Computed values

a-Al<sub>22.1</sub>B<sub>19.6</sub>O<sub>49.5</sub>N<sub>8.7</sub> by r²SCAN+rVV10 (remark: a learned potential made the glass) -> harmonic heat capacity at 500 K 1.11 J/g·K, harmonic heat capacity at 600 K 1.19 J/g·K